Simulation summary

Within PBE0-D3(BJ)//ωB97X-D3(BJ), the gas-phase ion-pair formation e⁻ + PH2(NHtBu) → PH2⁻ + NHtBu⁺ (rearranged) + e⁻ (remark: not checked against measurements) is found to have a thermodynamic threshold energy at 0 K of 6.75 eV.